First-principles data

crystal & space group & system & functional & remark & net spin moment of the cell [μB] & largest spin moment on one atom [μB] \\
\hline
ordered Ge$_{1.5}$Si$_{1.5}$N$_{4}$ & R3, #146 & neutral N vacancy defect (Vac$_{N}$) (next to 3 Ge), supercell of 28 atoms & PBE & - & 0.938 & 0.114 \\
B$_{2}$Te$_{5}$ & I4/m, #87 & Sb incorporated on the Te sublattice (Sb$_{Te}$) (4-fold site), site fraction 1/20 & PBE & doubtful: the moment doesn't fit the electron count, so bands are partly filled on this k-mesh & 0.834 & 0.284 \\
Na2ZnS2 & Ibam & neutral Zn vacancy, 30-atom cell & PBEsol+D3 & doubtful: the moment doesn't fit the electron count, so bands are partly filled on this k-mesh & 1.527 & 0.148 \\
calcite-type AlBO3 & R-3c & Zn substituting for B, 1 in 8 & PBEsol & - & 1 & 0.168 \\
ordered Ga$_{0.25}$Al$_{0.75}$N & P3m1, #156 & C incorporated on the N sublattice (C$_{N}$) (site 2 of 4), (0001)-oriented, in-plane biaxial strain of +3%, 1 of 16 sites doped & PBEsol & - & 0.999 & 0.249 \\
ordered Ge$_{0.5}$Si$_{2.5}$N$_{4}$ & I$\bar{4}$, #82 & neutral Si vacancy defect (Vac$_{Si}$) (site 1 of 2), supercell of 28 atoms & PBE & - & 4 & 0.480 \\
ordered Ge$_{0.25}$Si$_{0.75}$ & P3m1, #156 & neutral Si vacancy defect (Vac$_{Si}$) (site 6 of 12), supercell of 48 atoms & r2SCAN & doubtful & 0.188 & 0.029 \\
HgS & P6$_{3}$mc, #186 & neutral Hg vacancy defect (Vac$_{Hg}$) (site 3 of 3), supercell of 36 atoms & r2SCAN+D3(BJ)-ATM & doubtful: the moment doesn't fit the electron count, so bands are partly filled on this k-mesh & 0.888 & 0.076 \\
ScAlN2 & P4/mmm & neutral Sc vacancy, 32-atom cell & PBEsol & doubtful & 0.454 & 0.078 \\
BiSb3Se2Te4 & - & neutral Sb-on-Se antisite (next to 1 Bi and 5 Sb) in a sheet, 20-atom cell & PBEsol+D3(BJ) & doubtful & 0.006 & 0.001 \\
MgSnP$_{2}$ & I$\bar{4}$2d, #122 & neutral Sn vacancy defect (Vac$_{Sn}$), supercell of 32 atoms & PBE & - & 2 & 0.183 \\
CdZn2Te3 & P3m1 & neutral Zn vacancy (site 2 of 2), 24-atom cell & PBE & - & 0.004 & 0.000 \\